diffusion of the pair of substitutional Mn and a vacancy on Al sites along the Σ3 (112)[1-10] symmetric tilt grain boundary in L12 Al3Sc by RPBE (remark: not checked against measurements) → energy change on moving the defect from bulk Al3Sc to the boundary (negative if energetically favourable) -0.38 eV